Computed values

Crystal  Symmetry  Functional  Largest atomic moment [μB]  Magnetisation [T]  Size of the spin polarisation at Fermi level [%]
Sc4Os7Ge6  Im-3m  r2SCAN  0.17  0.05  12